Simulation summary

chlorinated α-Al2O3(0001), with 5.1 terminal Cl and 5.1 bridging OH per nm², N atom (in C4H13N2Si; bonded to 2 C and Si, and to Al of the surface) of the adsorbed product of the step O-H* + SiH(NMe2)3 → O-SiH(NMe2)2* + HNMe2, coverage 0.73 per nm² by r2SCAN on r2SCAN+rVV10 geometries (remark: the product may have lower forms) => N Bader charge (ground state) -1.63 e, Bader atomic charge q(N) in the core-hole final state, hole charge counted -1.40 e, Bader electron gain ΔN of the adsorbate in response to core ionization (overestimates the transferred charge) 0.18
InN(000-1) with H background coverage around the reaction site, reaction C2H5* + H* → C2H6(g) (recombinative desorption) at two neighbouring top atoms (N-C2H5 and N-H), 3/4 ML H, 1.30 nm² supercell by r2SCAN+rVV10 (remark: not checked against measurements) => ΔE_rxn (separated products) 3.78 eV
NH2/NH-terminated β-Si3N4(0001) (6.0 NH2 nm⁻², 6.0 NH nm⁻²), reaction CoCp(CO)2 → Co(C5H5)(CO)* + CO (neutral ligand's displacement), slab model with a 1.50 nm² lateral cell by rev-vdW-DF2//r2SCAN+rVV10 (remark: not checked against measurements) => ΔE_ads before reaction (negative if bound) -0.47 eV, ΔE_rxn from the separated reactants to the separated products 0.98 eV, reaction energy to the adsorbed product state, referenced to the separated reactants, before desorption 0.73 eV, energy of desorption of the gaseous product 0.25 eV
α-cristobalite SiO2(101) with 4.9 single silanols per nm², C atom (bonded to 3 C and Sc; one of 2 alike) of intact adsorbed Sc(MeCp)3, coverage 0.61 per nm² by r2SCAN on r2SCAN+rVV10 geometries (remark: partly dissociated, with a bond stretched by over 18%) => C Bader charge (ground state) -0.18 e, Bader atomic charge q(C) in the core-hole final state, hole charge counted -1.25 e, Bader electron gain ΔN of the adsorbate in response to core ionization (overestimates the transferred charge) 0.07, peak-to-peak variation of the initial-state carbon 1s shift among like atoms 0.09 eV
O vacancy with added 2 F near the interface of SiO2 on the polar faces of 4H-SiC, depth 5.0 Å in a-SiO2 from interface 1, on Si-face 4H-SiC (0001) by r²SCAN (remark: one site in one model; shallow levels aren't counted) => charge state stable throughout the bandgap of 4H-SiC 0.00 e
Ga–O bond cleavage in GaF2(H2O)-OGa(OH)2(H2O) (a cluster model of Ga2O3) by H3PO4 in aqueous solution, 3 additional explicit waters, etchant concentration 1 mol/L, via initial coordination of the entering group to the metal by ωB97M-V/C-PCM//B3LYP-D4 (remark: this method missed its lab check; the change with temperature is unreliable; the metal has fewer neighbors than in many solids, so may react far more easily than its film; the metal may hold too few waters; ωB97M-V's barriers on metals are below measured ones; forms with a further bridge, which can be much lower, were left out) => common logarithm of the transition-state theory (TST) rate per bond per second in 1 molar etchant at 80 °C 7.9, common logarithm of the transition-state theory (TST) rate per bond per second in 1 molar etchant at 160 °C 8.7
amorphous In-Zn oxide (In:Zn = 1:1), Zn atom (neighbours O at 1.92, 1.95 and 1.99 Å; H at 1.62 Å; nearest metal Zn at 2.92 Å; 1.62 Å from the defect) at an O vacancy holding two H (charge 0; as two H on metals; the missing O was bonded to 3 In and 1 Zn; nearest metals Zn at 1.9 Å, In at 2.1 Å, In at 2.2 Å, In at 2.8 Å and In at 3.0 Å) by HSE06 ΔSCF on r2SCAN geometries (remark: not checked against measurements; a learned potential made the glass) => Zn 2p binding energy relative to the average for zinc in the defect-free film 0.32 eV
CuInP2S6-type monolayer of CuBiP2Se6 at the transition state of uniform reversal with its dipole opposite to the polar form's, upward-polarized state, vertical D/ε0 field applied, sign positive up, ionic positions fixed by LDA (remark: not checked against measurements) => energy relative to its polar form at -2 V/nm 17.19 meV per 10-atom cell, energy relative to its polar form at -1 V/nm 26.85 meV per 10-atom cell, energy relative to its polar form at -0.4 V/nm 32.69 meV per 10-atom cell, energy relative to its polar form at 0 V/nm 36.61 meV per 10-atom cell, energy relative to its polar form at 0.4 V/nm 40.54 meV per 10-atom cell, energy relative to its polar form at 1 V/nm 46.46 meV per 10-atom cell
bare WC(0001), ending in W, ordered monolayer of the thiol C18H38S (R-SH → RS* + ½ H2, R = octadecyl), 2-molecule cell, 3.9 molecules/nm² by rev-vdW-DF2 (remark: this kind of calculation missed its lab check) => adlayer thickness from the outermost atom of the uncoated surface to that of the adsorbates, disregarding hydrogen 17.3 Å
the reaction CH3OH* → CH3* + OH* on Ru(10-15) precovered with 2.4 Me-amd per nm², 1.69 nm² cell, Me-amd: N,N'-dimethylacetamidinate by rev-vdW-DF2 (remark: this method missed its lab check on clean surfaces' barriers) => intrinsic activation energy of the surface step, from the adsorbed reactant 1.46 eV, reverse reaction barrier with respect to separately adsorbed products 2.30 eV, E_TS − E(gas-phase reactant) 0.77 eV
amorphous indium-gallium oxide (2:1 In:Ga), In atom (bonded to 5 O; to 6 O without the defect; 2.39 Å from the defect) at an O vacancy (charge 0; the missing O was bonded to 2 In and 1 Ga; nearest metals Ga at 1.5 Å, In at 1.9 Å, In at 2.4 Å, In at 3.2 Å and Ga at 3.3 Å) by LAK on r2SCAN geometries (remark: such values missed their lab check, which had only other elements; a learned potential made the glass) => ¹¹⁵In quadrupolar coupling constant C_Q 157 MHz
monoclinic zirconium dioxide, Se incorporated on the O sublattice (Se_O), charge -1, spin 1/2, on the O site with 3 Zr at a mean 2.09 Å, about C1 symmetry, nucleus: Zr with 7 O at 2.04 to 2.34 Å and 1 Se at 3.42 Å, 4.03 Å from the atom with the most spin by r2SCAN on HSE06 geometries (remark: not checked against measurements; the sign means little, as η is near 1) => ⁹¹Zr nuclear quadrupole coupling constant (NQCC) 28.2 MHz